Calculations on Ru_W at the (211) twin boundary in C11b WSi2 (segregation site: most open W, boundary area per solute atom = 0.85 nm²) with DFT-r2SCAN (remark: not checked against measurements) yield an E_seg vs. substitutional solute in bulk WSi2 (E_seg < 0: segregation favored) of -0.36 eV.
With DFT-PBEsol, we obtain for fcc Au Σ11 (113)[1-10] symmetric tilt grain boundary containing Cl solute (one segregated atom for every 0.71 nm² of boundary) (remark: only its sign in r2SCAN was checked against measurements) a Rice-Wang change in cleavage work per impurity atom (negative when embrittling), impurity left in place on cleavage of -1.86 eV.
With rev-vdW-DF2, we obtain for the reaction Ir(C2H4)2(acac)* → Ir(C2H4)2* + acac* on Ir(211) precovered with 1.6 acac per nm² (1.82 nm² cell, acac: acetylacetonate) (remark: the layer has a lower arrangement that the search missed; the layer rearranges into a higher form than its reference, and a lower one may exist; the search may have missed a lower arrangement of the layer; DFT didn't follow the whole path) an Ir-O bond length in the transition state (breaking bond) of 2.25 angstrom, a modulus of the imaginary harmonic frequency of the transition structure on a rigid slab of 78 1/cm, a net charge on the adsorbate at the saddle point (Bader partitioning) of -0.17 e and a ZPE correction to the forward barrier of -0.04 eV.
With r²SCAN+rVV10, we obtain for the band of the bend of SiH bonded to three Si (2 modes per cell) at the reacting site before the step N-H* + SiMe3(NMe2) → N-SiMe3* + HNMe2 on Si(100)-2×1 saturated with one NH2 and one H per dimer (NH2 groups aligned on one side of the row) (slab model with a cell area of 1.2 nm²) (remark: not checked against measurements) an out-of-plane IR intensity per cell of 0.4 km/mol.
Calculations on the reaction Sc(Me2amd)3* + 3 H* (on O) → Sc vacancy holding 3 H + Sc(Me2amd)3(g) (Me2amd = N,N'-dimethylacetamidinate) at a top Sc atom (originally bonded to 5 O) on clean Sc2O3(111) slab with the bixbyite structure (in-plane supercell area: 1.67 nm2) with HSE06-D3(BJ)//r²SCAN+rVV10 (remark: not checked against measurements; a state may be metastable) yield an E_des of the etch product of 3.56 eV.
Calculations on the reaction O-InMe2* + N2O → O-InMe(OMe)* + N2 (oxidant's insertion; following O-H* + InMe3 → O-InMe2* + CH4; the grafted In is bonded to one O and one OH of the surface) on hydroxylated bixbyite In2O3(111) bearing 3.4 bridging OH groups per nm² (computational cell spanning 1.78 nm^2) with r²SCAN+rVV10 yield a Δμz per cell (z outward, surface after the step minus surface before, any gaseous product removed) of 0.03 e Å.
With DFT-r2SCAN, we obtain for palladium diffusing by the vacancy mechanism in NbAl3 (I4/mmm) (replacing aluminum, with an aluminum-site vacancy as its partner) (remark: not checked against measurements) a solute–vacancy binding energy (positive = attractive) of -0.22 eV.
With transition-state theory on rev-vdW-DF2//r²SCAN+rVV10, we obtain for the reaction GaCl(g) + H* → GaHCl* (insertion in a surface bond) at a surface N atom on H-covered AlN(000-1) (H on three top atoms in four, 1.00 nm² cell) (remark: not checked against measurements) a decadic logarithm of the rate of passage over the barrier (s⁻¹ per empty site) starting from gas at 1 Torr and 1100 °C of 1.3, a decadic logarithm of the rate of passage over the barrier (s⁻¹ per empty site) starting from gas at 1 Torr and 1350 °C of 1.6, a decadic logarithm of the rate of passage over the barrier (s⁻¹ per empty site) starting from gas at 1 Torr and 1600 °C of 1.8, a log10(kf/s⁻¹) at 1100 °C starting from the adsorbed pre-reaction complex of 7.0, a log10(kf/s⁻¹) at 1350 °C starting from the adsorbed pre-reaction complex of 7.9 and a log10(kf/s⁻¹) at 1600 °C starting from the adsorbed pre-reaction complex of 8.6.
With ωB97M-V/SMD//B3LYP-D4 with 12 explicit outer waters and a learned potential's vibrations, we obtain for the aqueous conversion of [Ga(C10H13N2O8)(H2O)] (octahedral, singlet, ligand bound by 2 amine N and 3 carboxyl O, protonated at carboxyl O) to [Ga(C10H13N2O8)] (octahedral, singlet, ligand bound by 2 amine N and 4 carboxyl O, protonated at carboxyl O) (balanced by liquid water; ligand, in any protonation state: ethylenediaminetetraacetate) (remark: not checked against measurements; unsure by about 10 kJ/mol) a standard Gibbs free energy change at 25 °C of 12.0 kJ mol⁻¹.
Calculations on the reaction SiH2Br2(g) → SiH2Br* + Br* (dissociative adsorption) at the two atoms of one dimer (bare Ge and bare Ge) on H/Ge(001)-(2×1), H-covered everywhere but the reaction site (2.56 nm² simulation cell) with r²SCAN+rVV10 (remark: this method missed its lab check on barriers; a barrierless path may exist) yield a barrier height referenced to the adsorbed state of 0.16 eV, a transition state energy with respect to the isolated reactants of -0.32 eV, an activation energy of the reverse reaction of 1.45 eV and an energetic span of the reaction path (largest rise from any state to a later one) of 0.16 eV.
With HSE06 on r²SCAN geometries, we obtain for an O atom (bonded to 3 In and 1 Zn; 3.58 Å from the defect) at an O vacancy with one H 2.3 Å away (charge -1; as H on metal; the missing O was bonded to 1 In and 3 Zn; the metals nearest to the vacant site are In at 1.5 Å, Zn at 1.7 Å, Zn at 1.9 Å, Zn at 2.4 Å and Zn at 3.4 Å) in amorphous InZnO_x (In/Zn = 1/1) (remark: such values missed their lab check; a learned potential made the glass; it may ionize in a larger cell; metals trap two of the electrons, and in HSE06 such forms are almost never as stable as charge +1) a ¹⁷O C_Q of 2.54 MHz.
Calculations on an unsupported 6-cation-layer Hf0.5Zr0.5O2 (001) slab cleaved from the antipolar Pbca phase (clean film at a biaxial strain of -1.5%, Hf planes alternating with Zr planes, indexed to a 10.0 × 5.2 × 5.1 Å bulk cell) with r²SCAN on r²SCAN+rVV10 geometries (remark: not checked against measurements; it may have no barrier to the lower form; only metastable) yield a γ_surf (mean of both faces, relative to the equally strained crystal) of 1.85 J m-2, an excess energy over the strain-free bulk monoclinic polymorph (P21/c) of 562.0 meV per cation and an absolute electrostatic potential energy difference between the vacuum regions on either side of the slab of 0.00 eV.